{"compound": "Li6Si2O7", "space_group": "P-421m", "method": "r2SCAN+rVV10", "shear modulus [GPa]": 50, "Young's modulus [GPa]": 121}
{"compound": "CsNbB2O6", "space_group": "Pmn21", "method": "r2SCAN", "bulk modulus [GPa]": 57}
{"compound": "trigonal CuIrTe2", "space_group": "P3m1, trigonal", "method": "r2SCAN+D4", "energy of formation [eV/atom]": -0.01}
{"compound": "hexagonal VPH4Cl3", "space_group": "P63mc, hexagonal", "method": "r2SCAN", "largest atomic moment [μB]": 2.39, "magnetisation [T]": 0.00, "lead of parallel spins over the best other order [meV per magnetic atom]": -136}